AbA BcB CbC BaB polytype of 4-layer MoS2, stacking listed bottom to top, anions in uppercase; rev-vdW-DF2 with spin-orbit coupling (remark: not checked against measurements); change in average atomic-site electrostatic potential from layer 1 to layer 2 (numbered from the bottom up): -53.0 mV; change in average atomic-site electrostatic potential from layer 2 to layer 3 (numbered from the bottom up): -1.4 mV; change in average atomic-site electrostatic potential from layer 3 to layer 4 (numbered from the bottom up): -69.8 mV
5-layer stack of BN in Ab Bc Ab Ba Ac stacking, stacking listed bottom to top, anions in uppercase; r²SCAN+rVV10 (remark: not checked against measurements); change in average atomic-site electrostatic potential from layer 1 to layer 2 (numbered from the bottom up): 139.0 mV; number of electrons transferred per unit area from layer 1 to layer 2 above it: -3.29 ×10¹² cm⁻²; change in average atomic-site electrostatic potential from layer 2 to layer 3 (numbered from the bottom up): -115.3 mV; number of electrons transferred per unit area from layer 2 to layer 3 above it: 3.24 ×10¹² cm⁻²; change in average atomic-site electrostatic potential from layer 3 to layer 4 (numbered from the bottom up): -1.9 mV; number of electrons transferred per unit area from layer 3 to layer 4 above it: 0.01 ×10¹² cm⁻²
3-layer WSe2 with AbA BaB AbA stacking, stacking listed bottom to top, anions in uppercase; r²SCAN+rVV10 (remark: not checked against measurements); change in average atomic-site electrostatic potential from layer 1 to layer 2 (numbered from the bottom up): 7.0 mV; number of electrons transferred per unit area from layer 1 to layer 2 above it: -0.09 ×10¹² cm⁻²; change in average atomic-site electrostatic potential from layer 2 to layer 3 (numbered from the bottom up): -7.0 mV; number of electrons transferred per unit area from layer 2 to layer 3 above it: 0.09 ×10¹² cm⁻²
few-layer WS2 (4 layers, stacking order AbA CaC AbA BaB), stacking listed bottom to top, anions in uppercase; rev-vdW-DF2 (remark: not checked against measurements); change in average atomic-site electrostatic potential from layer 1 to layer 2 (numbered from the bottom up): 68.4 mV; change in average atomic-site electrostatic potential from layer 2 to layer 3 (numbered from the bottom up): -60.8 mV; change in average atomic-site electrostatic potential from layer 3 to layer 4 (numbered from the bottom up): -8.8 mV